When the reaction Rh(EtCp)(chd)* + O* → Rh(EtCp)* + cyclo[CH(O)CHCH2CH2CHCH]* on Rh(100) (chd: 1,3-cyclohexadiene) is calculated with optB88-vdW//rev-vdW-DF2 (remark: this method puts whole depositions too far uphill), the reaction energy at infinite separation of the adsorbed species is -2.10 eV. We ran r2SCAN+rVV10 on the etch step (*O)3SiF + ClF3(g) → (*O)2SiF2 + *OClF2 (ClF3 breaking the Si-O back bond) on amorphous SiO₂ surface with a coverage of 4.1 OH/nm² (site: Si, initial bonds: F 1.59 Å, O 1.60 Å, O 1.61 Å, O 1.63 Å, bond broken: 1.63 Å, cell area: 1.45 nm²) (remark: not checked against measurements; one patch of a glass that a learned potential made; one site of one small amorphous model; the reference surface relaxed to a lower form; the surface is metastable, as it has a lower form) and found that its ΔEr for the best of the sites examined (separated reactants to product) is -2.26 eV. We ran RPBE//rev-vdW-DF2 on the reaction MoO(acac)2* → MoO(acac)* + acac* on Mo(111) (acac: acetylacetonate) (remark: this method puts whole depositions too far uphill) and found that its reaction energy at infinite separation of the adsorbed species is -0.54 eV. We ran rev-vdW-DF2 on r2SCAN+rVV10 geometries on the reaction Si-C + HCl → Si-Cl + H-C of one molecule with one Si-C bond in a-SiCN:H (21 at.% H, Si₄₆N₃₂C₂₆H₂₈) (minimum encountered when sampling such bonds) (remark: the same calculation in r2SCAN+rVV10 missed its lab check on reaction energies; the glass is a bond-switching model; this glass's gap and easiest reactions may be those of defects; may be too high, as the bonds picked for it gave no value) and found that its net reaction energy E_rxn (reference: molecule in vacuum and empty glass matrix, negative values favorable) is -1.01 eV. When CH₂CHN(CH₂)CH₂* → CH₂CHNCH₂* + CH₂* on Al-terminated Ni₂Al₃(101̄1) is calculated with rev-vdW-DF2 (remark: not checked against measurements), the reaction energy at infinite separation of the adsorbed species is -0.90 eV. When the surface reaction CF₃C(O)₂CC(CF₃)O_ads → CF₃C(O)CC(CF₃)O_ads + O_ads on single-crystal Ir(100) is calculated with r2SCAN+rVV10//rev-vdW-DF2 (remark: not checked against measurements), the reaction energy at infinite separation of the adsorbed species is -0.61 eV. When the reaction Ni(dmap)2* → Ni(dmap)* + dmap* on Ni/Si-terminated NiSi(010) (axes b < a < c) (dmap: 1-dimethylamino-2-propoxide) is calculated with RPBE//rev-vdW-DF2 (remark: this method puts whole depositions too far uphill; may include a sideways shift of the top layer, which this method favours), the reaction energy at infinite separation of the adsorbed species is -1.91 eV. We ran rev-vdW-DF2//r2SCAN+rVV10 on the ligand transfer F* + CH3COCl → Cl* + CH3COF, which hands Cl to a top Zn atom (originally bonded to 4 F and 1 O) on fluorinated wurtzite ZnO(101̄0) with 11.9 F/nm² (1.34 nm² surface cell) (remark: not checked against measurements; the surface is metastable, as it has a lower form) and found that its reaction energy from the separated reactants to the separated products is -0.64 eV, its E(adsorbed products) − E(separated reactants) is -0.87 eV and its energy to desorb the gaseous product is 0.24 eV. When SiH₃CH₃* dissociation into SiH₂CH₃* and H* on Si-terminated NbSi₂(101̄2) with 6.5 preadsorbed Br atoms per nm² (surface cell area 1.53 nm²) is calculated with RPBE//rev-vdW-DF2 (remark: not checked against measurements; the surface itself rearranges; an adsorbed state may be short-lived), the reaction energy at infinite separation of the adsorbed species is 0.52 eV. We ran PBE0-D3(BJ) on r2SCAN+rVV10 geometries on the reaction Si-C + HBr → Si-Br + H-C of one molecule with one Si-C bond in Si₃₂C₁₆O₄₈H₃₂ supercell representing OSG (SiCOH) with one CH₂ bridge per three oxygen bridges (scission of one 1.87 Å bond chosen for its low-lying transition state, with 2 O and 2 C around the attacked silicon and 2 H and 2 Si around the leaving carbon, whose other bonds lie 108°, 108° and 120° from it) (remark: the same calculation in r2SCAN+rVV10 missed its lab check on reaction energies; the glass is a bond-switching model) and found that its net reaction energy E_rxn (reference: molecule in vacuum and empty glass matrix, negative values favorable) is 0.12 eV. When the loss of one H atom from adsorbed CH₃CC to the Al/Ru-terminated RuAl(110) surface, leaving CH₂CC* and H* is calculated with r2SCAN+rVV10//rev-vdW-DF2 (remark: not checked against measurements; the slab's lower magnetic state isn't used), the reaction energy at infinite separation of the adsorbed species is 0.04 eV. We ran optB88-vdW//rev-vdW-DF2 on CH₃CH(CH₃)NH(ads) → CH₃CH(CH₃)N(ads) + H(ads) on Al/Cu-terminated η2-CuAl(001) in the b < c < a axis setting (remark: not checked against measurements) and found that its reaction energy at infinite separation of the adsorbed species is 0.68 eV. We ran r2SCAN+rVV10 on the reaction N-H* + N-Si(NH2)3* → (N)2Si(NH2)2* + NH3 (condensation; following N-H* + SiCl4 → N-SiCl3* + HCl and then N-SiCl3* + NH3 → N-SiCl2(NH2)* + HCl and then N-SiCl2(NH2)* + NH3 → N-SiCl(NH2)2* + HCl and then N-SiCl(NH2)2* + NH3 → N-Si(NH2)3* + HCl; the grafted Si is bonded to one NH of the surface) on β-Si₃N₄(0001) surface with 6.0 NH₂/nm² and 6.0 NH/nm² (1.50 nm² supercell) (remark: not checked against measurements; the by-product is still bonded) and found that its energy change to the adsorbed products, before desorption is 1.71 eV. We ran optB88-vdW//rev-vdW-DF2 on the surface reaction CH₂CCH₂_ads → CH₂CCH_ads + H_ads on single-crystal Pt(111) (remark: not checked against measurements) and found that its reaction energy at infinite separation of the adsorbed species is 0.12 eV. We ran r2SCAN+rVV10//rev-vdW-DF2 on the HfSi(210) surface reaction CNH* → CN* + H* (Si-terminated slab, cell edges b < c < a) (remark: not checked against measurements) and found that its reaction energy at infinite separation of the adsorbed species is 0.01 eV. When the reaction CH3CH2CH2CH2* → CH3CH2CH2CH* + H* on Co/Si-terminated CoSi2(110) is calculated with optB88-vdW//rev-vdW-DF2 (remark: not checked against measurements), the reaction energy at infinite separation of the adsorbed species is 0.06 eV.